DFT results

Compound & Symmetry & System & Theory & Remark & Result \\
\hline
Ag$_{2}$CdSiTe$_{3}$Se & Cm & - & HSE06 + SOC & - & S (undoped, 600 K) -506 μV K⁻¹; S (undoped, 900 K) -354 μV K⁻¹ \\
ZnNiPt$_{2}$O$_{6}$ & Cmmm & temperature: 600 K & r2SCAN+U & - & phononic part of the thermal conductivity 11 W m⁻¹ K⁻¹; κ$_{lat}$ without phonon-isotope scattering 11 W m⁻¹ K⁻¹; lattice thermal conductivity at a crystallite size of 100 nm 6.7 W m⁻¹ K⁻¹; lattice heat diffusivity 3.1 mm²/s; isochoric heat capacity Cv 3.55 MJ/(m³ K); anharmonic phonon linewidth as a percentage of phonon frequency (weighted by heat capacity) 2.7 \\
ordered Mg$_{0.8}$Cd$_{0.2}$S & P3m1 & free holes & HSE06 + SOC & - & Seebeck coefficient (1e+18 cm⁻³ doping, 300 K) 486 μV K⁻¹; Seebeck coefficient (1e+19 cm⁻³ doping, 300 K) 292 μV K⁻¹; Seebeck coefficient (1e+20 cm⁻³ doping, 300 K) 123 μV K⁻¹; Seebeck coefficient (1e+21 cm⁻³ doping, 300 K) 30 μV K⁻¹ \\
BiTeSe & C2/m & - & r2SCAN+rVV10 & - & u$_{rms}$(Se) along a at 298 K 0.132 Å; root-mean-square displacement of selenium atoms along b at 298 K 0.120 Å; rms displacement of Se along c at 298 K 0.131 Å \\
RuAsO$_{4}$ & I4$_{1}$md & temperature: 600 K & DFT (r2SCAN) & - & phononic part of the thermal conductivity 6.2 W m⁻¹ K⁻¹; κ$_{lat}$ without phonon-isotope scattering 6.2 W m⁻¹ K⁻¹; lattice thermal conductivity at a crystallite size of 100 nm 4.9 W m⁻¹ K⁻¹; lattice heat diffusivity 1.7 mm²/s; isochoric heat capacity Cv 3.75 MJ/(m³ K); anharmonic phonon linewidth as a percentage of phonon frequency (weighted by heat capacity) 3.4 \\
AsOF3 & P1 & holes & r2SCAN + SOC & - & Seebeck coefficient (1e+18 cm⁻³ doping, 300 K) 695 μV K⁻¹; Seebeck coefficient (1e+19 cm⁻³ doping, 300 K) 497 μV K⁻¹; Seebeck coefficient (1e+20 cm⁻³ doping, 300 K) 302 μV K⁻¹; Seebeck coefficient (1e+21 cm⁻³ doping, 300 K) 123 μV K⁻¹ \\
K$_{3}$TaF$_{8}$ & P6$_{3}$mc & - & DFT (r2SCAN) & signs depend on the cell's orientation & clamped-ion electro-optic coefficient r$_{33}$ -0.20 pm/V; clamped-ion electro-optic coefficient r$_{51}$ 0.06 pm/V; clamped-ion electro-optic coefficient r$_{13}$ 0.06 pm/V \\
Ca2Mg2As2O & I4/mmm & holes & HSE06 + SOC & - & Seebeck coefficient (1e+18 cm⁻³ doping, 300 K) 518 μV K⁻¹; Seebeck coefficient (1e+19 cm⁻³ doping, 300 K) 323 μV K⁻¹; Seebeck coefficient (1e+20 cm⁻³ doping, 300 K) 145 μV K⁻¹; Seebeck coefficient (1e+21 cm⁻³ doping, 300 K) 64 μV K⁻¹ \\